Q: What does r²SCAN give for Be4Hg3S6Se (R3m)?
A: The density is 5.569 g/cm³, the mean distance to the nearest neighbour is 2.205 Å, the lattice constant a is 3.740 Å, the lattice constant c is 67.14 Å and the mean distance from the Be site to its 4 nearest neighbours is 2.210 Å.